At the GGA-PBEsol level, the band of the N-H stretch of weakly hydrogen-bonded NH bonded to two Si (9 modes per cell) on (0001) surface of β-Si3N4 bearing 6.0 NH2 and 6.0 NH per square nanometer (cell covering 1.5 square nanometres) (remark: not checked against measurements; rough, from few k-points) shows an in-plane IR intensity per cell (x + y) of 3900 km/mol.
At the HSE06 + one-dimensional multiphonon theory level, the H_i–O_i pair in diamond cubic Si (overall spin moment 0 μB when the defect charge is +1, 1 μB when it is 0) (remark: one charge is never the lowest (negative U); from an extrapolated curve; other routes probably dominate; near or past the s-wave limit, so it only shows fast capture; such values missed their lab check badly, and real capture can be far faster) shows a direct MPE electron capture cross section at room temperature (initial charge +1) of 1.1e-13 cm², a direct MPE electron capture cross section at 150 K (initial charge +1) of 1.2e-13 cm², a direct MPE electron capture cross section at 450 K (initial charge +1) of 1.1e-13 cm², a direct multiphonon rate coefficient for electron capture at room temperature into the defect with initial charge q = +1 of 2.2e-06 cm³/s and an activation energy of the electron capture cross-section near 300 K, charge state +1 of 0.00 eV.
At the HSE06 on r2SCAN geometries level, GaN (P63mc) with O on 2.08% of the N sites (9.2×10²⁰ cm⁻³) (periodic array of neutral dopants, at the undoped r2SCAN lattice, no spin-orbit coupling) (remark: this method missed its lab check) shows an EF − EV of 4.164 eV, an energy upshift ΔE of the fundamental absorption edge of 1.133 eV, an electron optical mass of 0.405 m_0 and a ħω_p of 1.76 eV.
According to HSE06 on r2SCAN+rVV10 geometries, wurtzite ZnO with La replacing Zn at the 180° domain wall on (21-30) (IDB* model, kink interval 2½ cells, step mechanism: kink motion, charge: +1, wall area per defect: 89 Å²) (remark: not checked against measurements; uncorrected for its images' field, which can attract the wall) has a barrier to the wall stepping through the defect in the more favourable direction of 0.241 eV, a barrier to the wall stepping through the defect in the less favourable direction of 0.252 eV, a maximum cumulative energy rise as the domain wall passes the defect, easier direction of 0.557 eV and a maximum cumulative energy rise as the domain wall passes the defect, harder direction of 0.598 eV.
According to rev-vdW-DF2, a 5-layer stack of WSe2 in AbA BcB CaC AcA CaC stacking (registry given bottom first, anions in caps) (remark: not checked against measurements) has an in-plane lattice constant held at the single-layer value of 3.299 Å, an interlayer E_bind (per interface) of 22.80 meV/Å², an electrostatic potential difference (vacuum above minus vacuum below) of -106.6 mV and an out-of-plane 2D polarization (positive upward) of -0.944 pC/m.
According to r2SCAN on r2SCAN+rVV10 geometries, the adsorbed product of the step O-H* + SiMe3Cl → O-SiMe3* + HCl on hydroxylated (-111) face of monoclinic-phase HfO2 bearing 2.3 terminal and 2.3 bridging OH groups per square nanometer (surface coverage 0.76 nm⁻²) (remark: the product may have lower forms) has an adsorbate-induced VL shift vs. the surface before adsorption of -0.13 eV.
At the r2SCAN with semicore states level, an O atom (bonded to 2 In and 2 Ga at 1.99 to 2.33 Å) in amorphous In-Ga-Zn oxide (In:Ga:Zn = 2:1:3) (defect-free, quenched sample 1) (remark: such values missed their lab check; a learned potential made the glass) shows a ¹⁷O QCC (C_Q) of 1.36 MHz.
At the HSE06 (relaxed in HSE06) level, the chlorine-on-oxygen substitutional defect in amorphous indium-gallium-zinc oxide (In:Ga:Zn molar ratio of 1:1:2) (EF = E_CBM, chemical potentials from ½Cl2 and ½O2, O site with Zn–O bonds of 1.98 and 2.13 Å and In–O bonds of 2.11 and 2.21 Å before substitution) (remark: a learned potential made the glass; not checked against measurements; one site in one model) shows a ΔEf (charge +1) of 1.93 eV and a ΔEf (charge -1) of 4.61 eV.